Relaxed structures from a DFT study of Al on Si's site next to Sc on Si's site in SiC (P63mc)

They can include metastable forms and reference structures, such as a clean host or a free molecule. Learned potentials proposed many of the starting structures, and made any amorphous part.

A periodic cell (AlC200ScSi198, charge -2), relaxed in HSE06:
400
Lattice="15.3638 0 0 -7.6819 13.3055 0 0 0 20.1123" pbc="T T T"
Si 3.072 0.001 0.001
Si 6.145 0.001 0.001
Si 9.219 0.001 0.001
Si -1.537 2.659 0.031
Si 4.61 2.662 -0.001
Si 7.681 2.662 -0.001
Si 3.074 5.322 -0.001
Si 6.145 5.322 0
Si 9.217 5.322 -0.001
Si -1.537 7.981 0.003
Si 1.538 7.982 -0.001
Si 4.609 7.982 0
Si 7.681 7.982 0
Si 10.753 7.982 -0.001
Si -3.074 10.643 0.001
Si 0 10.643 0.001
Si 6.145 10.642 -0.001
C 3.075 0 1.882
C 6.145 0 1.884
C 9.216 0 1.882
C 1.552 2.666 1.863
C 4.613 2.662 1.881
C 7.678 2.662 1.881
C 10.739 2.666 1.863
C 13.827 2.658 1.93
C 0.012 5.33 1.864
C 3.075 5.323 1.882
C 6.145 5.322 1.883
C 9.215 5.323 1.882
C 12.278 5.33 1.864
C -1.537 7.982 1.886
C 1.539 7.983 1.88
C 4.61 7.982 1.883
C 7.681 7.982 1.883
C 10.752 7.983 1.88
C -3.073 10.643 1.884
C 0 10.643 1.884
C 3.071 10.637 1.876
C 6.145 10.64 1.881
C 9.219 10.637 1.876
C 4.605 13.286 1.862
C 7.685 13.286 1.862
Si 0.043 1.746 2.513
Si 12.248 1.746 2.513
Si 3.077 1.776 2.519
Si 6.145 1.776 2.516
Si 9.214 1.776 2.519
Si 1.535 4.433 2.512
Si 4.609 4.435 2.516
Si 7.681 4.435 2.516
Si 10.756 4.433 2.512
Si -1.537 4.48 2.513
Si -3.078 7.096 2.519
Si 0.004 7.096 2.519
Si 3.073 7.095 2.515
Si 6.145 7.096 2.515
Si 9.218 7.095 2.516
Si -4.611 9.754 2.515
Si -1.537 9.756 2.516
Si 1.538 9.754 2.514
Si 4.609 9.757 2.515
Si 7.682 9.757 2.515
Si -6.142 12.409 2.514
Si -3.073 12.418 2.516
Si 0 12.418 2.516
Si 3.069 12.409 2.514
Si 6.145 12.419 2.514
C 0.211 1.648 4.324
C 12.079 1.648 4.324
C -1.537 4.668 4.327
C 3.119 1.775 4.407
C 6.145 1.773 4.405
C 9.171 1.775 4.407
C 1.536 4.434 4.403
C 4.612 4.437 4.407
C 7.679 4.437 4.407
C 10.755 4.434 4.403
C -3.097 7.133 4.407
C 0.023 7.133 4.407
C 3.076 7.097 4.406
C 6.145 7.096 4.406
C 9.215 7.097 4.406
C -4.607 9.754 4.403
C -1.537 9.76 4.405
C 1.533 9.754 4.403
C 4.609 9.753 4.405
C 7.682 9.753 4.405
C -6.113 12.37 4.391
C -3.066 12.415 4.404
C -0.007 12.415 4.404
C 3.04 12.37 4.391
C 6.145 12.418 4.4
Si 6.145 -0.001 5.027
Si 1.567 2.64 5.022
Si 10.723 2.64 5.022
Sc 13.827 2.649 4.957
Si 4.623 2.661 5.031
Si 7.667 2.661 5.031
Si 3.069 5.32 5.027
Si 6.145 5.324 5.028
Si 9.222 5.32 5.027
Si -3.073 5.357 5.023
Si 0 5.357 5.023
Si -4.616 7.994 5.03
Si -1.537 7.986 5.024
Si 1.543 7.994 5.03
Si 4.61 7.984 5.029
Si 7.681 7.984 5.029
Si -6.136 10.63 5.029
Si -3.073 10.643 5.025
Si 0 10.643 5.025
Si 3.062 10.63 5.029
Si 6.145 10.651 5.028
Si -7.636 13.274 5.024
Si -4.605 13.3 5.024
Si 1.531 13.3 5.024
Si 4.563 13.274 5.024
C 3.09 0.001 6.913
C 6.145 0.001 6.914
C 9.201 0.001 6.913
C 1.539 2.663 6.916
C 4.614 2.665 6.918
C 7.677 2.665 6.918
C 10.752 2.663 6.916
C -3.086 5.345 6.917
C 0.013 5.345 6.917
C 3.074 5.324 6.916
C 6.145 5.324 6.915
C 9.216 5.324 6.916
C -1.537 7.987 6.914
C 1.541 7.987 6.918
C 4.61 7.983 6.916
C 7.681 7.983 6.916
C 10.75 7.987 6.918
C -3.072 10.644 6.913
C -0.002 10.644 6.913
C 3.064 10.626 6.916
C 6.145 10.645 6.914
C 9.226 10.626 6.916
C -7.606 13.26 6.88
C 4.533 13.26 6.88
C -1.537 2.758 7.053
Si 1.532 0.877 7.529
Si 4.611 0.887 7.539
Si 7.68 0.887 7.539
Si 10.759 0.878 7.529
Si 3.067 3.544 7.541
Si 6.145 3.55 7.545
Si 9.224 3.545 7.541
Si -1.537 6.207 7.539
Si 1.536 6.215 7.542
Si 4.608 6.21 7.541
Si 7.682 6.21 7.541
Si 10.755 6.215 7.542
Si -3.074 8.87 7.539
Si 0 8.87 7.539
Si 3.071 8.869 7.544
Si 6.145 8.878 7.54
Si 9.219 8.869 7.544
Si -4.611 11.533 7.537
Si -1.537 11.532 7.538
Si 1.537 11.533 7.537
Si 4.597 11.542 7.531
Si 7.694 11.542 7.531
Al 13.827 0.889 7.556
Si -0.014 3.561 7.557
Si 12.305 3.561 7.557
C 1.535 0.888 9.436
C 4.61 0.888 9.435
C 7.681 0.888 9.435
C 10.756 0.888 9.436
C 3.077 3.55 9.437
C 6.145 3.55 9.439
C 9.214 3.55 9.437
C -1.537 6.21 9.439
C 1.54 6.216 9.439
C 4.61 6.211 9.436
C 7.681 6.211 9.436
C 10.751 6.216 9.439
C -3.073 8.872 9.435
C 0 8.872 9.435
C 3.074 8.872 9.439
C 6.145 8.872 9.435
C 9.217 8.872 9.439
C -4.609 11.533 9.434
C -1.537 11.533 9.433
C 1.536 11.533 9.434
C 4.607 11.533 9.435
C 7.684 11.533 9.435
C 13.827 0.878 9.542
C 0.02 3.563 9.462
C 12.271 3.563 9.462
Si 13.827 2.656 10.044
Si 6.145 10.653 10.047
Si 3.066 0.004 10.051
Si 6.145 0.002 10.052
Si 9.225 0.004 10.051
Si 12.302 0.007 10.066
Si 15.353 0.007 10.066
Si 1.536 2.663 10.057
Si 4.608 2.662 10.053
Si 7.683 2.662 10.053
Si 10.755 2.663 10.057
Si 0.004 5.323 10.061
Si 3.072 5.323 10.053
Si 6.145 5.324 10.054
Si 9.219 5.323 10.053
Si 12.287 5.323 10.061
Si -4.611 7.985 10.054
Si -1.537 7.981 10.053
Si 1.538 7.985 10.054
Si 4.61 7.986 10.053
Si 7.681 7.986 10.053
Si -6.15 10.65 10.052
Si -3.074 10.646 10.051
Si 0.001 10.646 10.051
Si 3.077 10.65 10.052
C 3.075 0 11.944
C 6.145 0 11.942
C 9.216 0 11.944
C 1.54 2.66 11.949
C 4.609 2.661 11.943
C 7.681 2.661 11.943
C 10.751 2.66 11.949
C 3.073 5.323 11.943
C 6.145 5.324 11.943
C 9.218 5.323 11.943
C -4.609 7.986 11.944
C -1.537 7.986 11.944
C 1.536 7.986 11.944
C 4.609 7.985 11.942
C 7.681 7.985 11.942
C -6.144 10.646 11.944
C -3.073 10.646 11.942
C -0.001 10.646 11.942
C 3.071 10.646 11.944
C 6.145 10.647 11.941
C -1.537 2.673 11.954
C -3.073 5.33 11.952
C 0 5.33 11.952
C -7.671 13.301 11.962
C 4.598 13.301 11.962
Si -0.003 1.776 12.57
Si 3.072 1.773 12.571
Si 6.145 1.775 12.568
Si 9.219 1.774 12.571
Si 12.294 1.776 12.57
Si -1.537 4.437 12.575
Si 1.535 4.435 12.57
Si 4.608 4.435 12.568
Si 7.682 4.435 12.568
Si 10.756 4.435 12.57
Si -3.073 7.099 12.572
Si 0 7.099 12.572
Si 3.072 7.098 12.568
Si 6.145 7.098 12.568
Si 9.218 7.098 12.568
Si -4.61 9.759 12.568
Si -1.537 9.759 12.568
Si 1.537 9.759 12.568
Si 4.609 9.761 12.566
Si 7.681 9.761 12.566
Si -6.144 12.419 12.576
Si -3.073 12.42 12.568
Si 0 12.42 12.568
Si 3.07 12.419 12.576
Si 6.145 12.423 12.571
C 0 1.775 14.467
C 3.074 1.774 14.465
C 6.145 1.774 14.461
C 9.217 1.774 14.465
C 12.29 1.775 14.467
C -1.537 4.439 14.469
C 1.536 4.436 14.464
C 4.609 4.435 14.461
C 7.681 4.435 14.461
C 10.754 4.436 14.464
C -3.073 7.099 14.466
C 0 7.099 14.466
C 3.072 7.098 14.461
C 6.145 7.097 14.461
C 9.218 7.097 14.461
C -4.608 9.758 14.462
C -1.537 9.759 14.462
C 1.535 9.758 14.462
C 4.608 9.758 14.461
C 7.682 9.758 14.461
C -6.142 12.417 14.469
C -3.072 12.419 14.462
C -0.001 12.419 14.462
C 3.069 12.417 14.469
C 6.145 12.418 14.466
Si 0 0.001 15.083
Si 3.074 0 15.085
Si 6.145 0 15.082
Si 9.217 0 15.085
Si 12.291 0.001 15.083
Si -1.537 2.663 15.084
Si 1.535 2.661 15.084
Si 4.609 2.661 15.082
Si 7.682 2.661 15.082
Si 10.755 2.661 15.084
Si -3.073 5.323 15.085
Si 0 5.323 15.085
Si 3.072 5.323 15.081
Si 6.145 5.323 15.081
Si 9.218 5.323 15.081
Si -4.609 7.985 15.082
Si -1.537 7.985 15.084
Si 1.536 7.985 15.082
Si 4.609 7.985 15.081
Si 7.682 7.985 15.081
Si -6.144 10.645 15.083
Si -3.073 10.645 15.083
Si -0.001 10.645 15.083
Si 3.071 10.645 15.083
Si 6.145 10.645 15.081
C 0 0 16.97
C 3.074 0 16.97
C 6.145 0 16.969
C 9.216 0 16.97
C 12.291 0 16.97
C -1.537 2.661 16.97
C 1.536 2.662 16.97
C 4.61 2.661 16.967
C 7.681 2.661 16.967
C 10.754 2.662 16.97
C -3.074 5.322 16.971
C 0.001 5.322 16.971
C 3.074 5.323 16.965
C 6.145 5.322 16.967
C 9.217 5.323 16.965
C -4.61 7.984 16.967
C -1.537 7.984 16.969
C 1.536 7.984 16.967
C 4.609 7.983 16.966
C 7.681 7.983 16.967
C -6.145 10.643 16.968
C -3.073 10.644 16.969
C 0 10.644 16.969
C 3.072 10.643 16.968
C 6.145 10.642 16.965
Si 1.537 0.887 17.598
Si 4.609 0.888 17.599
Si 7.681 0.888 17.599
Si 10.754 0.887 17.598
Si 13.827 0.889 17.603
Si -0.002 3.547 17.603
Si 3.074 3.549 17.595
Si 6.145 3.549 17.597
Si 9.217 3.549 17.595
Si 12.293 3.547 17.603
Si -1.537 6.21 17.599
Si 1.538 6.21 17.596
Si 4.609 6.209 17.597
Si 7.681 6.209 17.597
Si 10.753 6.21 17.596
Si -3.073 8.87 17.599
Si 0 8.87 17.599
Si 3.073 8.869 17.597
Si 6.145 8.87 17.597
Si 9.218 8.869 17.597
Si -4.609 11.531 17.599
Si -1.537 11.532 17.599
Si 1.536 11.531 17.599
Si 4.609 11.529 17.595
Si 7.681 11.529 17.595
C 1.537 0.886 19.485
C 4.61 0.888 19.488
C 7.681 0.888 19.488
C 10.753 0.886 19.485
C 13.827 0.888 19.492
C -0.002 3.546 19.493
C 6.145 3.549 19.486
C 12.293 3.546 19.493
C 3.077 3.55 19.481
C 9.214 3.55 19.481
C -1.537 6.21 19.486
C 1.541 6.21 19.482
C 4.61 6.209 19.487
C 7.68 6.209 19.487
C 10.75 6.21 19.482
C -3.073 8.869 19.489
C 0 8.869 19.489
C 3.073 8.868 19.485
C 6.145 8.868 19.487
C 9.217 8.868 19.485
C -4.609 11.531 19.488
C -1.537 11.531 19.49
C 1.536 11.531 19.488
C 4.609 11.525 19.48
C 7.681 11.525 19.481
Si 1.542 2.663 20.107
Si 10.749 2.663 20.107
Si 0.005 5.324 20.107
Si 12.286 5.324 20.107
Si 3.074 10.641 20.109
Si 9.217 10.641 20.109
Si 4.609 13.298 20.106
Si 7.682 13.298 20.107

A periodic cell (AlC200ScSi198), relaxed in DD-r2SCAN (15.1% exact exchange):
400
Lattice="15.3472 0 0 -7.6736 13.291 0 0 0 20.0951" pbc="T T T"
Si -0.001 0.002 0.002
Si 12.278 0 -0.002
Si -1.535 2.658 0.001
Si 1.533 2.658 0.002
Si -3.069 5.316 0
Si -0.001 5.316 0.002
Si 3.069 5.317 0.001
Si 6.138 5.317 -0.001
Si 9.207 5.317 -0.002
Si -4.606 7.975 -0.002
Si 4.604 7.975 -0.001
Si 7.673 7.975 -0.001
Si -6.14 10.633 -0.001
Si 6.138 10.633 -0.001
C -0.001 0.002 1.886
C 6.138 -0.001 1.879
C 9.206 -0.001 1.877
C 12.276 -0.001 1.882
C 1.533 2.657 1.887
C 4.605 2.659 1.878
C 7.671 2.659 1.879
C 10.741 2.658 1.881
C 13.811 2.658 1.885
C -3.069 5.316 1.885
C -0.002 5.317 1.886
C 3.069 5.316 1.883
C 6.138 5.317 1.883
C 9.206 5.317 1.882
C -4.606 7.976 1.881
C -1.537 7.977 1.876
C 1.536 7.976 1.878
C 4.603 7.975 1.883
C 7.672 7.975 1.883
C -6.14 10.633 1.882
C -3.071 10.633 1.88
C -0.001 10.633 1.88
C 3.069 10.632 1.88
C 6.138 10.632 1.883
C -4.604 13.289 1.877
Si -0.004 1.775 2.521
Si 3.073 1.769 2.504
Si 6.137 1.771 2.507
Si 9.204 1.77 2.503
Si 12.277 1.771 2.51
Si -1.535 4.427 2.518
Si 1.534 4.43 2.515
Si 4.603 4.43 2.511
Si 7.672 4.43 2.509
Si 10.741 4.431 2.507
Si -3.07 7.092 2.505
Si -0.001 7.094 2.504
Si 3.068 7.088 2.511
Si 6.137 7.089 2.511
Si 9.207 7.089 2.509
Si -4.605 9.748 2.509
Si -1.536 9.748 2.508
Si 1.534 9.747 2.508
Si 4.603 9.747 2.511
Si 7.672 9.747 2.511
Si -6.138 12.405 2.509
Si -3.07 12.404 2.508
Si -0.002 12.404 2.507
Si 3.066 12.403 2.506
Si 6.138 12.404 2.511
C -0.006 1.775 4.417
C 3.08 1.764 4.383
C 6.139 1.769 4.395
C 9.198 1.767 4.39
C 12.27 1.768 4.399
C -1.536 4.427 4.413
C 1.533 4.43 4.403
C 4.603 4.429 4.401
C 7.671 4.429 4.4
C 10.739 4.431 4.396
C -3.071 7.096 4.393
C -0.002 7.103 4.383
C 3.068 7.089 4.401
C 6.137 7.088 4.402
C 9.207 7.089 4.4
C -4.605 9.748 4.398
C 1.533 9.749 4.396
C 4.603 9.746 4.401
C 7.672 9.747 4.401
C -1.537 9.75 4.397
C -6.137 12.404 4.396
C -3.069 12.403 4.397
C -0.003 12.404 4.397
C 3.062 12.401 4.392
C 6.137 12.404 4.4
Si 1.552 2.649 5.021
Si 4.606 2.654 5.018
Si 7.668 2.655 5.015
Si 10.728 2.652 5
Si -3.071 5.326 5.004
Si 0.001 5.338 5.02
Si 3.066 5.315 5.024
Si 6.136 5.316 5.021
Si 9.205 5.317 5.017
Si -4.606 7.978 5.017
Si -1.535 7.981 5.018
Si 1.533 7.98 5.018
Si 4.602 7.974 5.022
Si 7.671 7.975 5.021
Si -6.139 10.634 5.02
Si -3.07 10.633 5.02
Si -0.002 10.633 5.018
Si 3.066 10.631 5.018
Si 6.137 10.633 5.023
Si -7.671 13.288 5.019
Si -4.601 13.288 5.02
Si -1.536 13.289 5.018
Si 1.53 13.287 5.016
Si 4.594 13.283 5.013
Si 13.798 2.652 5.051
C 1.624 2.606 6.87
C 10.698 2.648 6.881
C 4.623 2.654 6.902
C 7.665 2.655 6.9
C -3.076 5.339 6.886
C 3.068 5.315 6.909
C 6.138 5.316 6.906
C 9.203 5.318 6.905
C 0.001 5.419 6.87
C -4.608 7.981 6.902
C -1.545 7.992 6.905
C 1.542 7.993 6.902
C 4.604 7.974 6.907
C 7.672 7.975 6.906
C -6.137 10.63 6.904
C -3.07 10.632 6.905
C -0.002 10.634 6.904
C 3.064 10.629 6.902
C 6.138 10.631 6.908
C -7.665 13.283 6.894
C -4.594 13.273 6.905
C -1.535 13.288 6.904
C 1.527 13.287 6.902
C 4.58 13.265 6.89
C 13.728 2.615 6.962
Si 13.794 0.822 7.52
Si 1.55 0.884 7.523
Si 4.606 0.882 7.531
Si 7.669 0.883 7.531
Si 10.735 0.877 7.522
Si 3.082 3.53 7.521
Si 6.139 3.542 7.53
Si 9.185 3.544 7.523
Al 0.039 3.565 7.453
Si 12.209 3.563 7.454
Si -1.525 6.219 7.516
Si 1.53 6.221 7.52
Si 4.601 6.201 7.533
Si 7.668 6.205 7.533
Si 10.735 6.214 7.523
Si -3.072 8.867 7.531
Si 0 8.864 7.53
Si 3.069 8.864 7.532
Si 6.137 8.86 7.535
Si 9.206 8.862 7.532
Si -4.601 11.514 7.533
Si -1.536 11.518 7.532
Si 1.532 11.515 7.531
Si 4.594 11.505 7.534
Si 7.677 11.514 7.536
C 11.969 3.714 9.318
C 13.813 0.689 9.364
C 1.539 0.879 9.426
C 4.608 0.881 9.425
C 7.672 0.881 9.425
C 10.742 0.879 9.42
C 3.112 3.547 9.421
C 6.141 3.545 9.423
C 9.169 3.55 9.418
C 0.293 3.705 9.422
C -1.532 6.202 9.426
C 1.559 6.234 9.421
C 4.609 6.204 9.425
C 7.669 6.204 9.424
C 10.719 6.229 9.418
C -3.069 8.862 9.426
C 0 8.863 9.425
C 3.071 8.858 9.424
C 6.139 8.856 9.425
C 9.208 8.856 9.424
C -4.6 11.513 9.426
C -1.535 11.517 9.425
C 1.532 11.514 9.424
C 4.586 11.487 9.425
C 7.692 11.487 9.426
Sc -1.534 2.721 9.825
Si 3.08 5.32 10.046
Si 6.138 5.316 10.047
Si 9.195 5.322 10.049
Si 4.605 7.974 10.047
Si 7.672 7.975 10.047
Si -6.131 10.622 10.05
Si -3.067 10.634 10.049
Si -0.002 10.634 10.048
Si 6.139 10.626 10.045
Si -4.599 13.282 10.048
Si -1.535 13.285 10.048
Si 1.53 13.281 10.047
Si 4.603 13.254 10.046
Si 7.681 13.257 10.044
Si 1.618 2.633 10.088
Si 4.623 2.649 10.052
Si 7.654 2.647 10.053
Si 10.665 2.629 10.071
Si -3.089 5.393 10.074
Si 0.032 5.392 10.092
Si -4.608 7.995 10.053
Si -1.534 7.987 10.051
Si 1.541 7.994 10.052
Si 3.063 10.622 10.05
C 4.61 2.654 11.936
C 7.673 2.655 11.934
C 10.739 2.656 11.937
C -3.07 5.324 11.94
C 3.071 5.317 11.931
C 6.14 5.315 11.931
C 9.208 5.317 11.93
C -4.603 7.978 11.935
C -1.534 7.979 11.936
C 1.536 7.981 11.936
C 4.605 7.975 11.931
C 7.674 7.974 11.931
C -6.136 10.631 11.934
C -3.068 10.633 11.933
C 0.001 10.633 11.933
C 3.068 10.632 11.934
C 6.14 10.632 11.93
C -7.671 13.288 11.931
C -4.6 13.288 11.934
C -1.533 13.289 11.933
C 1.535 13.29 11.931
C 4.604 13.289 11.931
C -1.531 2.67 12.001
C 1.552 2.651 11.956
C 0.004 5.336 11.959
Si -0.009 1.776 12.562
Si 3.079 1.765 12.577
Si 6.14 1.769 12.566
Si 9.205 1.767 12.569
Si 12.296 1.777 12.56
Si -1.53 4.424 12.575
Si 1.54 4.431 12.569
Si 4.606 4.429 12.562
Si 7.672 4.429 12.561
Si 10.741 4.432 12.563
Si -3.068 7.098 12.571
Si 0.002 7.102 12.579
Si 3.071 7.09 12.562
Si 6.139 7.089 12.56
Si 9.208 7.091 12.561
Si 4.605 9.748 12.56
Si 7.674 9.748 12.56
Si -4.603 9.75 12.565
Si -1.534 9.751 12.564
Si 1.536 9.751 12.566
Si -6.139 12.405 12.562
Si -3.068 12.403 12.563
Si 0.001 12.404 12.562
Si 3.073 12.405 12.562
Si 6.141 12.406 12.559
C 6.139 7.088 14.449
C 0.009 1.768 14.459
C 3.076 1.769 14.461
C 6.141 1.771 14.454
C 9.207 1.771 14.454
C 12.271 1.769 14.456
C -1.534 4.443 14.465
C 1.535 4.431 14.456
C 4.605 4.43 14.451
C 7.675 4.43 14.45
C 10.745 4.431 14.451
C -3.069 7.092 14.456
C 0.002 7.096 14.462
C 3.07 7.089 14.451
C 9.209 7.089 14.45
C -4.603 9.747 14.453
C -1.534 9.749 14.453
C 1.536 9.749 14.454
C 4.605 9.747 14.45
C 7.674 9.747 14.45
C -6.137 12.404 14.453
C -3.068 12.404 14.452
C 0.001 12.405 14.451
C 3.069 12.405 14.451
C 6.14 12.406 14.451
Si 0.002 0.001 15.074
Si 6.14 -0.001 15.073
Si 9.21 -0.001 15.073
Si 12.278 0.001 15.073
Si -1.533 2.659 15.066
Si 1.536 2.656 15.077
Si 4.607 2.658 15.076
Si 7.674 2.658 15.074
Si 10.745 2.656 15.074
Si -3.068 5.319 15.078
Si 0.001 5.321 15.079
Si 3.07 5.317 15.074
Si 6.139 5.317 15.071
Si 9.209 5.317 15.072
Si -4.605 7.976 15.074
Si -1.534 7.979 15.078
Si 1.537 7.978 15.077
Si 4.605 7.975 15.071
Si 7.673 7.975 15.071
Si -6.139 10.634 15.073
Si -3.069 10.634 15.074
Si 0.001 10.634 15.074
Si 3.071 10.634 15.072
Si 6.14 10.635 15.071
Si -4.603 13.289 15.076
C 0 -0.001 16.958
C 3.07 -0.001 16.958
C 6.139 0 16.956
C 9.209 0 16.956
C 12.279 -0.001 16.957
C -1.534 2.659 16.955
C 1.536 2.659 16.96
C 4.605 2.659 16.958
C 7.674 2.659 16.956
C 10.743 2.66 16.957
C -3.071 5.318 16.96
C 0.002 5.318 16.961
C 3.07 5.317 16.957
C 6.139 5.317 16.955
C 9.208 5.317 16.955
C -4.605 7.975 16.957
C -1.535 7.976 16.959
C 1.537 7.976 16.958
C 4.605 7.975 16.955
C 7.674 7.975 16.954
C -6.139 10.633 16.956
C -3.069 10.633 16.956
C 0 10.633 16.956
C 3.071 10.633 16.955
C 6.139 10.633 16.955
Si 1.534 0.886 17.586
Si 4.604 0.886 17.584
Si 7.674 0.886 17.583
Si 10.744 0.886 17.584
Si 13.813 0.887 17.584
Si 0 3.544 17.585
Si 3.069 3.545 17.587
Si 6.139 3.545 17.584
Si 9.209 3.545 17.584
Si 12.279 3.544 17.584
Si -1.535 6.203 17.587
Si 1.536 6.203 17.587
Si 4.605 6.203 17.584
Si 7.673 6.203 17.583
Si 10.742 6.203 17.586
Si -3.071 8.862 17.585
Si 0.001 8.862 17.585
Si 3.071 8.862 17.584
Si 6.139 8.861 17.583
Si 9.207 8.861 17.584
Si -4.605 11.518 17.584
Si -1.535 11.519 17.584
Si 1.536 11.519 17.583
Si 4.605 11.519 17.584
Si 7.673 11.52 17.585
C 1.534 0.886 19.475
C 4.604 0.886 19.472
C 7.673 0.887 19.472
C 10.743 0.886 19.473
C 13.812 0.887 19.475
C -0.001 3.544 19.475
C 3.069 3.545 19.475
C 6.139 3.546 19.472
C 9.208 3.545 19.473
C 12.278 3.544 19.475
C -1.535 6.203 19.475
C 1.535 6.203 19.476
C 4.604 6.203 19.474
C 7.673 6.203 19.473
C 10.742 6.203 19.475
C -3.071 8.861 19.472
C 0 8.861 19.472
C 3.071 8.861 19.472
C 6.139 8.861 19.473
C 9.207 8.861 19.473
C -4.605 11.518 19.472
C -1.535 11.519 19.472
C 1.535 11.518 19.472
C 4.604 11.519 19.473
C 7.673 11.52 19.475
Si 3.069 -0.001 20.092
Si 6.138 0 20.092
Si 9.208 0 20.091
Si 4.604 2.659 20.092
Si 7.673 2.659 20.091
Si 10.743 2.658 20.093
Si -1.536 7.976 20.091
Si 1.536 7.975 20.093
Si -3.07 10.633 20.093
Si 0 10.633 20.092
Si 3.07 10.633 20.092
